Ag2CdSiSe2S2 (C2) was studied in r2SCAN, where its bulk modulus equals 56 GPa. Au$_3$Pt$_2$La (#44) was studied in r2SCAN, where its bulk modulus equals 148 GPa. Ca4PdN2 (Cmcm) was studied in r2SCAN, where its bulk modulus equals 66 GPa. BaMgGa2Al (I-4m2) was studied in r2SCAN, where its bulk modulus equals 50 GPa.